Within r2SCAN, Hf0.5Zr0.5O2 (polar orthorhombic Pca2₁) doped with La on 6.25% of the cation sublattice and charge-balanced by vacancies on 1.56% of O sites (clamped to the polar phase's (111) plane at +2% biaxial strain, in its own lowest orientation, one quasi-random Hf15Zr15La2O63 cell) (remark: not checked against measurements) is found to have a shortest edge of the pseudocubic cell of 5.123 Å, a middle edge of the pseudocubic cell of 5.155 Å and a longest edge of the pseudocubic cell of 5.342 Å.
Within r2SCAN, Hf0.5Zr0.5O2 in the tetragonal P42/nmc phase with 6.25% silicon substitution on the cation sublattice (clamped to the polar phase's (001) plane at -3% biaxial strain, in its own lowest orientation, one quasi-random Hf15Zr15Si2O64 cell) (remark: not checked against measurements; the tetragonal cell is distorted, and is tetragonal only on average) is found to have a shortest edge of the pseudocubic cell of 4.883 Å, a middle edge of the pseudocubic cell of 5.160 Å and a longest edge of the pseudocubic cell of 5.286 Å.
Within LDA, antipolar orthorhombic (Pbca) ZrO2 with Y on 6.25% of cation sites, compensating vacancies on 1.56% and uncompensated vacancies on 1.56% of O sites (stress-free, one quasi-random Zr30Y2O62 cell) (remark: not checked against measurements) is found to have a shortest edge of the pseudocubic cell of 5.001 Å, a middle edge of the pseudocubic cell of 5.049 Å and a longest edge of the pseudocubic cell of 5.216 Å.
Within PBEsol, scandium- and tantalum-codoped HfO2, space group Pbcn (No. 60), cation-site fractions 12.5% Sc and 12.5% Ta (stress-free, one quasi-random Hf24Sc4Ta4O64 cell) (remark: not checked against measurements) is found to have a shortest edge of the pseudocubic cell of 4.872 Å, a middle edge of the pseudocubic cell of 5.185 Å and a longest edge of the pseudocubic cell of 5.708 Å.
Within r²SCAN+rVV10, HfO2 (polar orthorhombic Pca2₁) doped with Al on 6.25% of the cation sublattice and charge-balanced by vacancies on 1.56% of O sites (clamped to the polar phase's (001) plane at -2% biaxial strain, in its own lowest orientation, one quasi-random Hf30Al2O63 cell) (remark: not checked against measurements) is found to have a shortest edge of the pseudocubic cell of 4.898 Å, a middle edge of the pseudocubic cell of 5.118 Å and a longest edge of the pseudocubic cell of 5.239 Å.
Ba-doped antipolar orthorhombic Pbca HfO2 with 3.12% Ba on the cation sites and 1.56% charge-compensating O vacancies on the O sites (clamped to the polar phase's (111) plane at -2% biaxial strain, in its own lowest orientation, one quasi-random Hf31BaO63 cell) was studied in r2SCAN (remark: not checked against measurements), where its shortest edge of the pseudocubic cell equals 4.982 Å, its middle edge of the pseudocubic cell equals 5.063 Å and its longest edge of the pseudocubic cell equals 5.217 Å.
tetragonal (P42/nmc) Hf0.5Zr0.5O2 with Y on 6.25% of the cation sites and compensating vacancies on 1.56% of the O sites (clamped to the polar phase's (111) plane at -1% biaxial strain, in its own lowest orientation, one quasi-random Hf15Zr15Y2O63 cell) was studied in r2SCAN (remark: not checked against measurements), where its shortest edge of the pseudocubic cell equals 5.102 Å, its middle edge of the pseudocubic cell equals 5.105 Å and its longest edge of the pseudocubic cell equals 5.187 Å.
La-doped monoclinic HfO2 (P21/c) with La on 6.25% of cation sites and charge-compensating vacancies on 1.56% of O sites (clamped to the polar phase's (001) plane at +1% biaxial strain, in its own lowest orientation, one quasi-random Hf30La2O63 cell) was studied in PBEsol (remark: not checked against measurements), where its shortest edge of the pseudocubic cell equals 5.094 Å, its middle edge of the pseudocubic cell equals 5.242 Å and its longest edge of the pseudocubic cell equals 5.312 Å.